Computed values

When the He interstitial (He_i) in AlTa4C3 MAX phase is calculated with DFT (r2SCAN) (remark: in a cell of 48 atoms), the binding energy of one added He atom is -3.20 eV and the volume that one added He atom takes up is 8.2 Å³. When the He interstitial (He_i) in NiMoP8 (#163) is calculated with DFT (r2SCAN), the binding energy of one added He atom is -2.54 eV, the volume that one added He atom takes up is 7.2 Å³ and the change of the cell's net moment with one He atom added is 0.00 μB. We ran DFT (r2SCAN) on the He interstitial (He_i) in FeCaSr2Si4O12 (#5) (remark: in a cell of 20 atoms) and found that its binding energy of one added He atom is -0.89 eV and its volume that one added He atom takes up is 3.4 Å³. When interstitial He in Ba2AcSF5 (P4/nmm) is calculated with DFT (r2SCAN), the binding energy of one added He atom is -0.12 eV, the volume that one added He atom takes up is 1.2 Å³ and the change of the cell's net moment with one He atom added is 0.00 μB. When the He interstitial (He_i) in Pd4Sr3H12 (#229) is calculated with DFT (r2SCAN), the binding energy of one added He atom is -0.17 eV, the volume that one added He atom takes up is 1.2 Å³ and the change of the cell's net moment with one He atom added is 0.00 μB. When the He interstitial (He_i) in Co4Zr7As8 (#216) is calculated with DFT (r2SCAN), the binding energy of one added He atom is -0.29 eV, the volume that one added He atom takes up is 2.3 Å³ and the change of the cell's net moment with one He atom added is 0.00 μB. When the He interstitial (He_i) in Pb4Al2AgZr8N4 (#6) is calculated with DFT (r2SCAN), the binding energy of one added He atom is -0.43 eV, the volume that one added He atom takes up is 6.8 Å³ and the change of the cell's net moment with one He atom added is 0.00 μB. When interstitial He in Sc2TaGaC2 (P63/mmc) is calculated with DFT (r2SCAN), the binding energy of one added He atom is -1.07 eV and the volume that one added He atom takes up is 1.8 Å³. We ran DFT (r2SCAN) on the He interstitial (He_i) in Al10NiNa2O17 (#166) and found that its binding energy of one added He atom is -0.37 eV, its volume that one added He atom takes up is -0.1 Å³ and its change of the cell's net moment with one He atom added is 0.00 μB. We ran DFT (r2SCAN) on the He interstitial (He_i) in La4NaK3O8 (#25) (remark: in a cell of 32 atoms) and found that its binding energy of one added He atom is -0.33 eV and its volume that one added He atom takes up is 3.6 Å³. We ran DFT (r2SCAN) on interstitial He in Ti4SiN2 (Cmcm) and found that its binding energy of one added He atom is -3.52 eV, its volume that one added He atom takes up is 3.5 Å³ and its change of the cell's net moment with one He atom added is 0.00 μB. When the He interstitial (He_i) in Ga4Nb9C8 (#166) is calculated with DFT (r2SCAN), the binding energy of one added He atom is -1.30 eV and the volume that one added He atom takes up is 3.1 Å³. We ran DFT (r2SCAN) on interstitial He in Zr3GaN (Cmcm) (remark: in a cell of 20 atoms) and found that its binding energy of one added He atom is -2.57 eV and its volume that one added He atom takes up is 4.2 Å³. When the He interstitial (He_i) in MnCa3N3 (#148) is calculated with DFT (r2SCAN), the binding energy of one added He atom is -0.70 eV, the volume that one added He atom takes up is 2.8 Å³ and the change of the cell's net moment with one He atom added is 0.00 μB. We ran DFT (r2SCAN) on the He interstitial (He_i) in Zr8C2O (#12) and found that its binding energy of one added He atom is -2.19 eV, its volume that one added He atom takes up is 4.3 Å³ and its change of the cell's net moment with one He atom added is 0.00 μB. We ran DFT (r2SCAN) on the He interstitial (He_i) in Zr2YN (#65) (remark: in a cell of 12 atoms) and found that its binding energy of one added He atom is -1.76 eV and its volume that one added He atom takes up is 5.0 Å³.